DFT results

| Formula | Space group | Case | Theory | Remark | Result |
|---|---|---|---|---|---|
| Mo3SSe4Te | Cm | -1.2% biaxial strain in the (100) plane | LDA | - | energy relative to the unstrained cell 2.305 meV/atom; mean in-plane stress, positive in tension -1.581 GPa |
| Ni2 Ta1 Zr3 | Fmm2, No. 42 | - | r2SCAN | - | formation energy -0.26 eV per atom |
| Ti4N3 | Cmmm | - | PET-OMAD-S (machine-learned potential) | without LO-TO splitting | highest zone-center phonon frequency 647 cm⁻¹ |
| As1 Mo1 P3 Ta3 | Amm2, No. 38 | - | r2SCAN | - | formation energy -0.83 eV per atom |
| N1 Zr4 | Cmmm, No. 65 | - | HISS | - | theoretical band gap 0.00 eV |
| Ge2 O8 Ti1 Zr1 | Immm, No. 71 | under 10 GPa | HSE06 | - | longest distance from O to its first shell of neighbours 2.037 Å; change in volume -3.834 % |
| ZrPtAl | P-62m | - | HSEsol | - | theoretical band gap 0.00 eV |
| Bi1 Cu1 Rb2 | Cmcm, No. 63 | - | r2SCAN+SOC | - | formation energy -0.28 eV per atom |
| Au1 In1 Pd2 | P4/mmm, No. 123 | - | PET-OMAD-S (machine-learned potential) | - | elastic constant C44 74.88 GPa; Poisson's ratio (Hill average) 0.352; longitudinal speed of sound in a polycrystal 4.071 km/s; transverse speed of sound in a polycrystal 1.946 km/s; elastic Debye temperature 257.5 K |
| Y2SSe2 | Immm | - | r2SCAN | - | mean electron effective mass 0.45 electron masses |
| Ag1 Nb1 Ni2 | P4/mmm, No. 123 | - | r2SCAN | - | formation energy 0.06 eV per atom |
| PtAgZn2 | Fm-3m | - | PBEsol | - | elastic constant C44 79.88 GPa; Drude plasma energy (mean over directions) 8.373 eV; resistivity times mean free path, ρλ (mean over directions) 8.168 10⁻¹⁶ Ω m²; Poisson's ratio (Hill average) 0.409 |